Calculated properties

1. ferroelectric orthorhombic hafnium(IV) oxide, Al-N pair (AlHf–NO), ground-state structure at each charge state q: DD-r2SCAN (remark: not checked against measurements) relaxation volume for q = -1, E<sub>F</sub> at the VBM -0.9 Å³, trace of the relaxation volume tensor for q = -1, E<sub>F</sub> at the CBM -2.7 Å³
2. gaseous AlMe2(OMe), name: methoxodimethylaluminium: PBE0-D3(BJ)//ωB97X-D3(BJ) (remark: not checked against measurements) IE_v 9.46 eV, adiabatic ionization energy (AIE) 8.87 eV
3. Ir (iridium) (space group Fm-3m), N–vacancy complex, N neighboring 3 Ir, incl. vacancy formation, μ_N from N<sub>2</sub>(g): RPBE on rescaled r2SCAN geometries (remark: not checked against measurements) solution energy without ZPE correction 3.85 eV, energy of dissolution (r2SCAN ZPVE included) 3.87 eV
4. monoclinic gallium sesquioxide, N-H pair (N<sub>O</sub>–H<sub>i</sub>), charge +1, spin 1/2, on the O site with 3 Ga at a mean 1.87 Å, about C1 symmetry, nucleus: O with 3 Ga at 1.84 to 1.94 Å, 2.95 Å from the atom with the most spin: PBEsol on HSE06 geometries (remark: this charge is never the stable one) isotropic ¹⁷O HFCC -2.98 MHz, anisotropic part b of the ¹⁷O hyperfine interaction (A∥ = a<sub>iso</sub> + 2b) -6.39 MHz, electric quadrupole interaction constant eQV_zz/h of O-17 5.97 MHz, Voronoi spin population of the atom 0.038 electrons